Formula; Symmetry; Case; Functional; Remark; Result
amorphous indium-zinc oxide (2:1 In:Zn); -; metal atom (of those within 4 Å) whose 1s level changes most at an O vacancy (charge +2); r2SCAN ΔSCF; "not checked against measurements; a learned potential made the glass; without the cell's charged background, about 0.2 eV higher per unit of positive charge; some sites include a lasting rearrangement of the glass"; "core-level In 3d binding-energy shift (relative to its element's mean in the defect-free film, mean over 5 sites where that is In) 0.34 eV; core-level In 3d binding-energy shift (relative to its element's mean in the defect-free film, lowest of 5 sites where that is In) 0.15 eV; core-level In 3d binding-energy shift (relative to its element's mean in the defect-free film, highest of 5 sites where that is In) 0.41 eV"
added Ru atom in a-Ru₅₀Zr₅₀; -; optimized from starting points in the largest free-volume pockets, avg. over sites; PBEsol on r2SCAN geometries; "the same calculation in r2SCAN missed its lab check; a learned potential made the glass; single hops understate the barrier to diffusion"; barrier of the easiest single hop 1.16 eV
rutile TiO2; P42/mnm; Al on Ti's site, charge 0, spin 1/2, about C1 symmetry, nucleus: O with 3 Ti at 1.90 to 2.02 Å, 2.77 Å from the atom with the most spin, mean of 2 alike; PBEsol on HSE06 geometries; the sign means little, as η is near 1; quadrupole coupling eQVzz/h of ¹⁷O 0.87 MHz
the first transition state in the aqueous cleavage of the Si-O bond of Si(OH)2-O in the ring Si(OH)2O(SiH2O)2 (a cluster model of strained SiO2) by HF2⁻; -; "3 further explicit waters, etchant at 1 mol/L, associative path; at this point: Si-F forms"; ωB97M-V/SMD//B3LYP-D4; -; "Si-O Wiberg bond order (bond to the leaving group) 0.63; intrinsic atomic orbital charge on the central Si 1.90 e; intrinsic atomic orbital charge on the leaving O -1.03 e; Si-F Wiberg bond order (forming bond) 0.22"
the product complex of the gas-phase ligand exchange SnCl4 + AlH3 → SnHCl3 + AlH2Cl; -; singlet; ωB97X-D3(BJ); -; "Al-Cl distance (bond that the reaction forms) 2.18 Å; Al-Cl Mayer bond order (bond that the reaction forms) 0.87"
orthorhombic Hf₀.₅Zr₀.₅O₂(100)/amorphous SiO₂ stack; -; "Si atom (bonded to 4 O at 1.59 to 1.82 Å; 2.9 Å from the defect's centre; 6.1 Å into the amorphous SiO2 from the interface) at an O vacancy (charge +2; 4.6 Å into the amorphous SiO2 from the interface) in a stack"; PBEsol ΔSCF on HSE06 geometries; "atoms' shifts narrowly missed their lab check; one small model of the interface; the alloy is an ordered stand-in; atoms move off their sites; the frozen core made Si's shifts 12% too large in test molecules; not converged with the cell's size"; "core-level Si 2p binding-energy shift (relative to the same atom without the defect) 1.39 eV; initial-state part of the Si 2p shift (relative to the same atom without the defect) 1.52 eV"
amorphous In-Ga-Zn oxide (In:Ga:Zn = 4:2:3); -; "O atom (of a hydroxyl; neighbours Zn at 2.02 Å (which has 5 O), Zn at 2.03 Å (4 O), In at 2.45 Å (6 O); H at 0.973 Å; 0.97 Å from the defect) at interstitial H (charge +1; as a hydroxyl; nearest metals Zn at 2.4 Å, In at 2.5 Å, Zn at 2.5 Å, In at 2.6 Å and In at 2.6 Å)"; r2SCAN with half a core hole; "such values missed their lab check; a learned potential made the glass"; "shift of the onset of the O K-edge absorption (relative to the same atom without the defect) 2.49 eV; shift of the centroid of the O K-edge absorption (relative to the same atom without the defect) 1.68 eV"
gallium nitride (GaN); -; complex formed by a Ga-site vacancy and a substitutional F impurity at the N site, charge 0, spin 1/2, about C1 symmetry, nucleus: N with 4 Ga at 1.95 to 1.96 Å, 2.98 Å from the atom with the most spin; HSE06; -; net p spin on the atom (in its PAW sphere) 0.027 electrons